Calculated properties

r2SCAN run on amorphous In-Ga-O with In:Ga = 1:5, O atom (bonded to 1 In and 2 Ga at 1.84 to 2.07 Å), melt-quench model no. 4, without defects (remark: such values missed their lab check; a learned potential made the glass) finished: ¹⁷O C_Q = 4.62 MHz, ηQ = 0.63
RPBE run on Al2La (Fd-3m), interstitial O next to a vacancy of La (remark: not checked against measurements) finished: formation energy relative to the most stable O site in the extreme Al-rich limit, where a native defect has zero formation energy = 0.00 eV, formation energy relative to the most stable O site in the extreme La-rich limit, where a native defect has zero formation energy = 2.26 eV, formation energy relative to the most stable O site, at the midpoint of the chemical potential range = 1.11 eV
harmonic transition-state theory on r²SCAN+rVV10//rev-vdW-DF2 run on the reaction Si2H6* → 2 SiH3* on Ru(0001) precovered with 1.9 acac per nm², 1.59 nm² cell, acac: acetylacetonate (remark: the same calculation in rev-vdW-DF2 missed its lab check on clean surfaces' barriers; a bond is so stretched that an adsorbate may be little more than its pieces; the barrier may be too high, as the path starts above the reactants' lowest state; an earlier saddle may be higher) finished: lg(k_rev/s⁻¹) at 300 °C, site-normalised, unit coverages = 0.9
r2SCAN run on amorphous In-Zn-O with In:Zn = 1:5, In atom (bonded to 6 O; to 5 O without the defect; 3.50 Å from the defect) at interstitial H (charge -1; as a hydroxyl; nearest metals Zn at 2.4 Å, Zn at 2.6 Å, Zn at 2.7 Å, Zn at 2.9 Å and Zn at 3.0 Å) (remark: such values missed their lab check, which had only other elements; a learned potential made the glass; it may ionize in a larger cell; metals trap two of the electrons, and in HSE06 such forms are almost never as stable as charge +1; the sign means little, as η is near 1) finished: ¹¹⁵In C_Q = 200 MHz, ηQ = 0.91
r²SCAN with a full core hole run on amorphous In-Ga-Zn oxide (In:Ga:Zn = 1:4:1), O atom (of a hydroxyl; neighbours Ga at 1.91 Å (which has 5 O), In at 2.22 Å (5 O), Ga at 2.30 Å (5 O); H at 1.022 Å; 1.02 Å from the defect) at interstitial H (charge +1; as a hydroxyl; nearest metals Ga at 2.3 Å, In at 2.5 Å, In at 2.5 Å, Ga at 2.6 Å and Ga at 2.8 Å), 1 eV broadening, energy scale calibrated to ZnO's measured peak (remark: not checked against measurements; a learned potential made the glass) finished: O K-edge σ_abs at peak 1 of 3 = 0.81 Mb, σ_peak (O K-edge, 2nd of 3 peaks) = 1.91 Mb, O K-edge XANES peak cross-section (peak 3 of 3) = 0.31 Mb
r2SCAN run on monoclinic hafnia (P21/c), complex formed by a Mg-for-Hf substitution and a S-for-O substitution, most stable geometry for each charge state (remark: not checked against measurements) finished: lowest principal value of the defect elastic dipole, q = -2, Fermi energy at the valence-band maximum (expansion positive) = 0.9 eV, second-largest principal value of the elastic dipole tensor Pij at q = -2 with the Fermi level at the valence band edge (positive sign for expansion) = 14.7 eV, maximum eigenvalue of the elastic dipole tensor Pij for q = -2 and EF = E_VBM (positive = expansive) = 19.9 eV
r2SCAN run on amorphous Ga-Zn-O with Ga:Zn = 5:1, Zn atom (bonded to 3 O; 3.00 Å from the defect) at interstitial H (charge +1; as a hydroxyl; nearest metals Ga at 2.4 Å, Ga at 2.4 Å, Ga at 2.4 Å, Ga at 2.5 Å and Ga at 2.9 Å) (remark: such values missed their lab check; a learned potential made the glass) finished: ⁶⁷Zn quadrupolar coupling constant C_Q = 44.9 MHz, ηQ = 0.20
HSE06//r²SCAN+rVV10 run on GaAs(110) slab, initially bare, with H surface coverage of 17.7 atoms per square nanometre, reaction 1/2 H2(g) → H(surface), cell area 1.35 nm² (remark: r2SCAN+rVV10 missed its lab check on metals; a rebuilt layer, which a real surface needn't reach) finished: coverage-averaged reaction energy, 0 → this coverage = 0.11 eV, mean energy of reaction for raising the coverage from 13.3 per nm² to this value = 0.40 eV
r2SCAN run on Zr substituting for Nb in amorphous Ni60Nb40, site-averaged (remark: this method missed its lab check; a learned potential made the glass; only 2 sites gave a value; sites were chosen for an easy hop of the host's atom) finished: vacancy-hop activation energy relative to Nb self-diffusion (migration barrier difference minus binding energy) = -0.64 eV
r²SCAN+rVV10 on rev-vdW-DF2 geometries run on clean TiN(100) surface, ordered monolayer of the alcohol C10H5F17O (R-OH → RO* + ½ H2, R = 1H,1H,2H,2H-perfluorodecyl) (remark: not checked against measurements; a small difference, which magnifies errors) finished: differential reaction energy per molecule from 2.80 to 3.20 molecules/nm² (negative = favorable) = -3.2 eV, differential reaction energy per molecule from 3.20 to 3.74 molecules/nm² (negative = favorable) = -2.1 eV
TASK on r²SCAN+rVV10 geometries run on parallel-plate capacitor of wurtzite-type Al0.67Sc0.33N(0001) with both Pt(111) plates grounded, 8 cation monolayers, zigzag cation ordering, fcc Pt electrodes strained to the film's in-plane lattice, abrupt single-domain, electrode metal of the first plane at the top interface swapped for Al, P pointing from the bottom interface toward the top one (remark: not checked against measurements; an electrode reconstructed) finished: shift in the top-interface electron SBH from the unmodified interface's = -0.96 eV
BEEF-vdW on rev-vdW-DF2 geometries run on clean Al(111), ordered monolayer of the sulfonic acid C6H6O3S (R-SO3H → RSO3* + ½ H2, R = phenyl), grafting density 3.63 molecules/nm², 1 per simulation cell (remark: this kind of calculation missed its lab check; such changes were mostly too negative; a thicker slab binds a little more weakly) finished: ΔWF upon coating = -1.41 eV